{"compound": "Ru2Fe2PdNi3", "space_group": "P4mm", "method": "PBE", "a-axis length [angstrom]": 2.595, "lattice parameter c [angstrom]": 14.88}
{"compound": "rhombohedral AlInPAs(11-20) surface", "space_group": "R3m", "system": "film 10.1 angstroms in thickness", "method": "PET-OMat-S+D3(BJ) (machine-learned potential)", "surface energy γ [J m⁻²]": 0.75}
{"compound": "delafossite CuInO2", "space_group": "R-3m", "system": "(11-20) surface, 10.1 Å film", "method": "HSE06", "computed minimum vertical band gap [eV]": 1.402}
{"compound": "rhombohedral ordered Cd0.2Zn0.8Te", "space_group": "R3m", "method": "bond-order (force field)", "bulk modulus B [GPa]": 50}
{"compound": "orthorhombic Sn2Li7(1 0 0) surface", "space_group": "Cmmm", "system": "film 9.7 angstroms in thickness", "method": "r2SCAN", "surface energy γ [J m⁻²]": 0.55}
{"compound": "GeS", "system": "2D sheet", "method": "PBE", "a-axis length [angstrom]": 3.658, "unit-cell edge length b [angstrom]": 4.465, "out-of-plane distance between the outermost atoms [angstrom]": 2.558}
{"compound": "orthorhombic CdPbS2(1 0 0) surface", "space_group": "Pmn21", "system": "film 3.9 angstroms in thickness", "method": "LDA", "computed energy gap [eV]": 1.25}
{"compound": "trigonal Cu2Ru4Ta3Ti3", "space_group": "P-3m1", "method": "r2SCAN", "near-Fermi-level density of states (DOS, window half-width ≈ 0.4 eV) [states/eV per atom]": 0.521}
{"compound": "rhombohedral ordered In0.5Al0.5Sb", "space_group": "R3m", "system": "neutral Va_Sb (next to 1 Al and 3 In), 28-site supercell", "method": "mBJ", "computed widest band gap in the vicinity of the Fermi level [eV]": 0.708, "computed highest occupied to lowest unoccupied eigenvalue gap [eV]": 0.000}
{"compound": "gamma-ZnCl2", "system": "2D sheet, number of layers: 3", "method": "vdW-DF-cx", "electron affinity [eV]": 3.64}
{"compound": "trigonal Ni2CoSi6(11-20) surface", "space_group": "P-3m1", "system": "film 3.8 angstroms in thickness", "method": "PBE", "surface energy γ [J m⁻²]": 1.37}
{"compound": "trigonal Hf3S5Se", "space_group": "P3m1", "system": "neutral Va_S (site 2 of 5), 36-atom supercell, referenced to the pure elements", "method": "rev-vdW-DF2", "ΔEf [eV]": 4.34}